When interstitial H next to interstitial H in ZrSiO4 [I41/amd] (charge 0, C2 symmetry, atom: the other of the defect's two H, with 1 H and 1 Zr as neighbours) is calculated with r2SCAN, the H–H–Zr bond angle is 80 degrees.